First-principles data

When the Si(N) defect in wurtzite GaN (net spin 0 μB at charge +3 and 1 μB at charge +2) is calculated with DFT-HSE06 (remark: it has rearranged away from the named sites; one charge is never the lowest (negative U); the same atoms are lower as another defect; such barriers missed their lab check, and real ones can be far lower), the Marcus activation energy for electron capture by the defect in charge state +3 is 0.48 eV, the classical barrier for hole capture at charge state +2 (configuration-coordinate diagram) is 0.33 eV and the nonradiative hole capture barrier in the Marcus approximation, charge state +2 before capture is 0.28 eV.

When the V(Si) defect in alpha-quartz SiO2 (net spin 0 μB at charge 0 and 1 μB at charge -1, in a metastable form at charge 0) is calculated with DFT-r2SCAN (remark: may be a broken-symmetry spin state; one charge is never the lowest (negative U); such barriers missed their lab check, and real ones can be far lower), the Marcus activation energy for electron capture by the defect in charge state 0 is 1.67 eV and the nonradiative hole capture barrier in the Marcus approximation, charge state -1 before capture is 0.19 eV.